DFT results

1. CsVBr3 [P6_3/mmc, #194], ferromagnetic order: PBE0 net magnetic moment 0.60 μB per atom
2. ZrCo2P12 [C2/c]: DFT-PBE net magnetic moment 0.00 μB per atom
3. MnFe2Pt4Ni5 [Pmmm, #47]: DFT-PBE net magnetic moment 1.18 μB per atom
4. MgCrPBr [Pmm2, #25], strained +4.5% in shear between [010] and [001]: DFT-r2SCAN net magnetic moment 1.00 μB per atom
5. Na7Cr5O12 [C2/m, #12]: PBE+U net magnetic moment 0.54 μB per atom
6. Fe2PCl [P4mm, #99], with the lattice vectors of Mn2PCl: rev-vdW-DF2 net magnetic moment 0.00 μB per atom
7. NbVO4 [Cmmm, #65], uniaxial strain ε = +2.25% along [001]: DFT-PBEsol net magnetic moment 0.31 μB per atom
8. Co4ZnGa11 [P2/m]: DFT-PBE net magnetic moment 0.00 μB per atom